DFT results

intermetallic CaPt2Al (space group P63/mmc) was studied in GGA-PBEsol, where its compression modulus equals 78 GPa. Y2ThNi2 (space group C2/m) was studied in r²SCAN, where its compression modulus equals 67 GPa.